DFT results

At the CCSD(T)//ωB97X-D3(BJ) level, gas-phase negative ion formation via e⁻ + Ru(O)H2 → RuH2 + O⁻ (remark: not checked against measurements; some of this molecule's thresholds have a large triples correction) shows a thermochemical threshold at 0 K of 3.75 eV. According to CCSD(T)//ωB97X-D3(BJ), gas-phase negative ion formation via e⁻ + FeF3 → FeF2 + F⁻ (remark: not checked against measurements) has a thermochemical threshold at 0 K of 0.39 eV. At the PBE0-D3(BJ)//ωB97X-D3(BJ) level, the gas-phase ion-pair formation e⁻ + MoI2 → MoI⁺ + I⁻ + e⁻ (remark: not checked against measurements) shows a thermochemical threshold at 0 K of 7.44 eV. At the PBE0-D3(BJ)//ωB97X-D3(BJ) level, the process MoS(g) + e⁻ → Mo(g) + S⁺(g) + 2e⁻ (remark: not checked against measurements) shows a thermochemical threshold at 0 K of 14.08 eV. At the B2GP-PLYP-D3(BJ)//ωB97X-D3(BJ) level, the InH2⁺ + NH3 + 2e⁻ channel in electron ionization of gas-phase InH2(NH3) (remark: not checked against measurements) shows a thermochemical threshold at 0 K of 7.23 eV. According to PBE0-D3(BJ)//ωB97X-D3(BJ), the gas-phase dissociative ionization e⁻ + BCl2(O2CH) → BCl(O2CH)⁺ + Cl + 2 e⁻ (remark: not checked against measurements) has a thermochemical threshold at 0 K of 11.91 eV. According to ωB97M-V//ωB97X-D3(BJ), the IrCl(PF3)⁻ + PF3 channel of dissociative attachment to IrCl(PF3)2 in the gas phase (remark: not checked against measurements; far from the other functionals; includes a large, rough spin-orbit shift) has a thermochemical threshold at 0 K of -1.00 eV. According to PBE0-D3(BJ)//ωB97X-D3(BJ), gas-phase negative ion formation via e⁻ + LuH3 → LuH2 + H⁻ (remark: not checked against measurements) has a thermochemical threshold at 0 K of 2.30 eV. At the ωB97M-V//ωB97X-D3(BJ) level, the process e⁻ + AlH(NiPr2) → AlH + NiPr2⁻ (dissociative attachment, gas phase) (remark: not checked against measurements) shows a thermochemical threshold at 0 K of 1.50 eV. According to B2GP-PLYP-D3(BJ)//ωB97X-D3(BJ), the gas-phase ion-pair formation e⁻ + Mo(O)Et → MoEt⁺ (rearranged) + O⁻ + e⁻ (remark: not checked against measurements) has a thermochemical threshold at 0 K of 11.49 eV. At the B2GP-PLYP-D3(BJ)//ωB97X-D3(BJ) level, gas-phase negative ion formation via e⁻ + ZrOF2 → ZrOF + F⁻ (remark: not checked against measurements) shows a thermochemical threshold at 0 K of 3.10 eV. According to CCSD(T)//ωB97X-D3(BJ), N-atom loss on electron ionization of gaseous N2O (products: NO⁺ + N + 2 e⁻) (parent molecule: nitrous oxide) has a thermochemical threshold at 0 K of 14.00 eV. According to CCSD(T)//ωB97X-D3(BJ), the gas-phase ion-pair dissociation e⁻ + BiCl3 → BiCl2⁺ + Cl⁻ + e⁻ (remark: not checked against measurements) has a thermochemical threshold at 0 K of 7.82 eV. According to PBE0-D3(BJ)//ωB97X-D3(BJ), the gas-phase dissociative electron attachment e⁻ + Mo(cod)(CO) → Mo(CO)⁻ + cod (cod: 1,5-cyclooctadiene) (remark: not checked against measurements; a ground state's spin is unsure) has a thermochemical threshold at 0 K of 2.05 eV. According to PBE0-D3(BJ)//ωB97X-D3(BJ), the Bi(OH)2⁻ + OH channel of dissociative attachment to Bi(OH)3 in the gas phase (remark: not checked against measurements) has a thermochemical threshold at 0 K of 2.00 eV. According to PBE0-D3(BJ)//ωB97X-D3(BJ), the gas-phase ion-pair formation e⁻ + AlMe(CF3) → Al(CF3)⁺ + CH3⁻ + e⁻ (remark: not checked against measurements) has a thermochemical threshold at 0 K of 10.51 eV. According to ωB97M-V//ωB97X-D3(BJ), the Co(C2H4)⁻ + C2H4 channel of dissociative attachment to Co(C2H4)2 in the gas phase (remark: not checked against measurements; spin-contaminated; a ground state's spin is unsure) has a thermochemical threshold at 0 K of 1.27 eV. According to PBE0-D3(BJ)//ωB97X-D3(BJ), the gas-phase ion-pair dissociation e⁻ + GaF3 → GaF2⁺ + F⁻ + e⁻ (remark: not checked against measurements) has a thermochemical threshold at 0 K of 11.03 eV. According to r2SCAN-D4//ωB97X-D3(BJ), the SiI2⁻ + F dissociation channel of electron attachment to an isolated SiFI2 molecule (remark: not checked against measurements) has a thermochemical threshold at 0 K of 3.00 eV. At the B2GP-PLYP-D3(BJ)//ωB97X-D3(BJ) level, the gas-phase dissociative ionization e⁻ + AlH(SH) → Al(SH) + H⁺ + 2 e⁻ (remark: not checked against measurements) shows a thermochemical threshold at 0 K of 15.32 eV. At the CCSD(T)//ωB97X-D3(BJ) level, the gas-phase dissociative ionization e⁻ + GaCp → Ga⁺ + Cp + 2 e⁻ (remark: not checked against measurements) shows a thermochemical threshold at 0 K of 9.64 eV. According to ωB97M-V//ωB97X-D3(BJ), the gas-phase ion-pair dissociation e⁻ + SnH2F2 → SnHF2⁺ + H⁻ + e⁻ (remark: not checked against measurements) has a thermochemical threshold at 0 K of 11.24 eV. At the CCSD(T)//ωB97X-D3(BJ) level, the gas-phase ion-pair dissociation e⁻ + SeH(CF3) → Se(CF3)⁺ + H⁻ + e⁻ (remark: not checked against measurements) shows a thermochemical threshold at 0 K of 12.53 eV. According to CCSD(T)//ωB97X-D3(BJ), the gas-phase dissociative electron attachment e⁻ + GeHF3 → GeHF2⁻ + F (remark: not checked against measurements) has a thermochemical threshold at 0 K of 2.96 eV.